When diffusion of the pair of substitutional Cu and a vacancy on Al sites along the Σ5 (310)[001] symmetric tilt grain boundary in CsCl-type RhAl is calculated with DFT (PBEsol) (remark: not checked against measurements), the segregation energy referenced to the identical defect in bulk RhAl (negative values favor segregation) is -0.37 eV.